ordered LiCl0.5I0.5 in I-42d (+1.5% biaxial strain in the (001) plane) was studied in DFT (r2SCAN) (remark: without LO-TO splitting), where its highest zone-center phonon equals 375 cm-1.

WAl2 in Cmcm was studied in DFT (r2SCAN) (remark: without LO-TO splitting), where its highest zone-center phonon equals 429 cm-1.

Hg2MgZn3S6 in Cm (+6.75% shear strain between [001] and [010]) was studied in PET-OMat-S (machine-learned potential) (remark: without LO-TO splitting), where its highest zone-center phonon equals 343 cm-1.

ScZrCo4 in F-43m was studied in PET-OMat-S (machine-learned potential) (remark: without LO-TO splitting), where its highest zone-center phonon equals 306 cm-1.

D022 VAl3 was studied in hybrid DFT (HSE06) (remark: without LO-TO splitting), where its highest zone-center phonon equals 400 cm-1.

Cs4Sn3PbSb4 in P3m1 (-2.4% biaxial strain in the (10-10) plane) was studied in DFT-PBEsol (remark: without LO-TO splitting), where its highest zone-center phonon equals 160 cm-1.

ordered Hf0.5Zr0.5S1.5Te0.5 in P3m1 was studied in r2SCAN+D3(BJ) (remark: without LO-TO splitting), where its highest zone-center phonon equals 334 cm-1.

Within DFT (r2SCAN), NaGdSe2 in R-3m (-0.8% biaxial strain in the (0001) plane) (remark: without LO-TO splitting) is found to have a highest zone-center phonon of 189 cm-1.